First-principles data

* F-43m AlP host with silicon incorporated at 1.56% of the aluminum lattice positions (3.8×10²⁰ cm⁻³), periodic array of neutral dopants, at the undoped r2SCAN lattice, no spin-orbit coupling: DFT (r2SCAN) (remark: the same calculation in HSE06 missed its lab check) calculated doping-induced band gap change between the host-like band edges -0.025 eV
* 2H-WSe2 (P63/mmc) with V on 4.17% of the W sites (6.7×10²⁰ cm⁻³), bulk layered crystal, periodic array of neutral dopants, at the undoped r2SCAN+rVV10 lattice, no spin-orbit coupling: r²SCAN on r²SCAN+rVV10 geometries (remark: the same calculation in HSE06 missed its lab check) calculated doping-induced band gap change between the host-like band edges -0.049 eV
* Si3Ge:Sb (P-4m2, [Sb] = 3.8×10²⁰ cm⁻³, 1.04% of Si sites), ordered alloy, periodic array of neutral dopants, site beside 2 Si and 2 Ge, at the undoped r2SCAN lattice, site symmetry mm2, no spin-orbit coupling: DFT (r2SCAN) (remark: the same calculation in HSE06 missed its lab check; another form is close in energy, and other methods may prefer it) calculated doping-induced band gap change between the host-like band edges -0.015 eV
* wurtzite CdS (P6₃mc) containing 1.2×10²¹ cm⁻³ of Al on the Cd site (6.25% substitution), periodic array of neutral dopants, at the undoped r2SCAN+rVV10 lattice, no spin-orbit coupling: LAK on r²SCAN geometries (remark: the same calculation in HSE06 missed its lab check) calculated doping-induced band gap change between the host-like band edges -0.081 eV
* CdTe (F-43m) with N on 3.12% of the Te sites (4.5×10²⁰ cm⁻³), periodic array of neutral dopants, at the undoped r2SCAN+rVV10 lattice, no spin-orbit coupling: DFT (r2SCAN) (remark: the same calculation in HSE06 missed its lab check) calculated doping-induced band gap change between the host-like band edges -0.219 eV
* 3C polytype of SiC (F-43m) with lead substituting for 6.25% of the silicon at a dopant density of 3.0×10²¹ cm⁻³, periodic array of neutral dopants, at the undoped r2SCAN lattice, no spin-orbit coupling: DFT (r2SCAN) (remark: the same calculation in HSE06 missed its lab check) calculated doping-induced band gap change between the host-like band edges 0.077 eV
* monoclinic β-Ga2O3 (C2/m) with 8.33% of the Ga atoms replaced by Ta (3.2×10²¹ cm⁻³), periodic array of neutral dopants, site beside 6 O, at the undoped r2SCAN lattice, site symmetry m, no spin-orbit coupling: HSE06 on r²SCAN geometries (remark: this method missed its lab check; dopant states pin the Fermi level, so the carrier count is an estimate) calculated doping-induced band gap change between the host-like band edges 0.129 eV
* Zr-substituted In2O3 (Ia-3, 1.56% of In atoms replaced, dopant density 4.8×10²⁰ cm⁻³), periodic array of neutral dopants, site beside 6 O, at the undoped r2SCAN lattice, site symmetry 2, no spin-orbit coupling: LAK on r²SCAN geometries (remark: the same calculation in HSE06 missed its lab check; another form is close in energy, and other methods may prefer it) calculated doping-induced band gap change between the host-like band edges 0.049 eV
* 2H-WSe2 (P63/mmc) with F on 1% of the Se sites (3.2×10²⁰ cm⁻³), bulk layered crystal, periodic array of neutral dopants, at the undoped r2SCAN+rVV10 lattice, site symmetry m, no spin-orbit coupling: LAK on r²SCAN+rVV10 geometries (remark: not checked against measurements; another form is close in energy, and other methods may prefer it; other states lie between the host-like edges) calculated doping-induced band gap change between the host-like band edges 0.003 eV
* BP (F-43m) with 3.12% of the B atoms replaced by Ge (1.3×10²¹ cm⁻³), periodic array of neutral dopants, at the undoped r2SCAN lattice, no spin-orbit coupling: DFT (r2SCAN) (remark: the same calculation in HSE06 missed its lab check) calculated doping-induced band gap change between the host-like band edges -0.090 eV
* InAs (F-43m) with P on 3.12% of the As sites (5.6×10²⁰ cm⁻³), periodic array of neutral dopants, at the undoped r2SCAN+rVV10 lattice, no spin-orbit coupling: DFT (r2SCAN) (remark: the same calculation in HSE06 missed its lab check) calculated doping-induced band gap change between the host-like band edges 0.010 eV
* α-Ga2O3 (R-3c) doped with Si on 1.56% of the Ga sites (6.5×10²⁰ cm⁻³), periodic array of neutral dopants, at the undoped r2SCAN lattice, no spin-orbit coupling: DFT (r2SCAN) (remark: the same calculation in HSE06 missed its lab check) calculated doping-induced band gap change between the host-like band edges -0.030 eV
* F-43m GaSb host with zinc incorporated at 3.12% of the gallium lattice positions (5.5×10²⁰ cm⁻³), periodic array of neutral dopants, at the undoped r2SCAN+rVV10 lattice, no spin-orbit coupling: LAK on r²SCAN geometries (remark: the same calculation in HSE06 missed its lab check) calculated doping-induced band gap change between the host-like band edges -0.010 eV
* F-43m AlP host with oxygen incorporated at 3.12% of the phosphorus lattice positions (7.6×10²⁰ cm⁻³), periodic array of neutral dopants, at the undoped r2SCAN lattice, site symmetry 3m, no spin-orbit coupling: DFT (r2SCAN) (remark: not checked against measurements; other states lie between the host-like edges) calculated doping-induced band gap change between the host-like band edges 0.053 eV
* Pmc2₁ MgZnO2 with an H-for-O substitution level of 1.56% (6.6×10²⁰ cm⁻³), ordered alloy, periodic array of neutral dopants, site beside 2 Mg and 2 Zn, at the undoped r2SCAN lattice, site symmetry m, no spin-orbit coupling: TASK on r²SCAN geometries (remark: the same calculation in HSE06 missed its lab check; another form is close in energy, and other methods may prefer it) calculated doping-induced band gap change between the host-like band edges 0.048 eV